- Al1 Co1 Rh2 (space group Fm-3m), (110) slab, 6.3 Å slab: DFT-r2SCAN workfunction 4.75 eV
- Nb1 O4 V1 (space group Cmm2), (100) slab, 13.1 Å slab: GAM theoretical energy band gap 0.00 eV
- Mn1 Te6 Ti2 (space group C2/m), isolated sheet, 1-layer: DFT (LDA) magnetic moment per atom 0.33 μ_B/atom
- ordered AlSb0.5P0.5 (space group I-42d): r2SCAN+rVV10 (remark: doubtful: it includes the strain energy of another functional's geometry) ΔE_f -0.32 eV per atom
- Cu2 S3 Zr1 (space group C2/m), (100) slab, 9.1 Å slab: DFT-HSE06 mean NN distance 2.283 Å, geometric slab thickness excluding atomic radii 7.121 Å, closest atom–atom distance 2.222 Å
- Ta3Ru4Al (space group R-3m), (11-20) surface, 4.4 Å film: DFT-r2SCAN specific surface energy 2.37 J m-2
- Ga8 Ir2 Ni1 Pt1 Sr4 (space group Cm): PET-OMat-S (machine-learned potential) ΔE_f -0.57 eV per atom
- Fe6Co5Ni (space group P-3m1): PBEsol+DMFT theoretical energy band gap 0.00 eV